DFT results

| Compound | Symmetry | Case | Functional | Remark | Result |
|---|---|---|---|---|---|
| Ca1 O4 Ru1 | I4$_1$/a | biaxially strained by -1% in the (001) plane | r2SCAN0 | - | computed band-gap energy 3.24 eV |
| Au1 Li1 Mg1 Zr1 | F-43m | - | r2SCAN | - | a 6.575 Å; density 7.464 g/cm³; nearest-neighbor distance averaged over all atoms 2.847 Å |
| C1 Ta1 Ti2 | P6$_3$/mmc | using the TaMo$_2$C cell parameters | r2SCAN | - | nearest-neighbor distance averaged over all atoms 2.317 Å; mean Ti-site bond distance (CN = 3) 2.106 Å |
| Pt3 Sn1 Te8 | C2/m | - | OFR2 | doubtful: it includes the strain energy of another functional's geometry | E$_{form}$ -0.35 eV/atom |
| Bi1 I6 Li2 Na1 | R3 | biaxially strained by +1.5% in the (0001) plane | HSE06 | - | computed band-gap energy 3.44 eV |
| Ag2 Ba1 Ge1 S1 Se3 | P1 | ε_[100] = -1%, uniaxial | evGW0@r2SCAN | - | computed minimum direct band gap 1.658 eV |
| Ba1 O8 Sr1 Te2 | R-3 | - | r2SCAN+D3(BJ) | - | electron effective mass m* 0.50 m₀ |
| Cd1 Mg4 S1 Se4 | I-4m2 | - | HISS | - | computed band-gap energy 3.48 eV |